DFT (PBEsol) gives a neutral vacant S site (site 1 of 4) in Cd8S4SeTe3 [P1] (32-atom cell) a mean outward shift of the defect site's first shell of neighbours of -0.163 Å and a largest shift of a host atom of 0.881 Å.

DFT (r2SCAN) predicts that a Lu-on-Sc substitution in ScCuGa2 [P4/mmm] (1 in 8) has a lattice constant a of 4.004 Å, a lattice constant c of 4.000 Å, a mean distance from the doped site to its 12 nearest neighbours of 2.863 Å and a change in volume per atom of 0.955 %.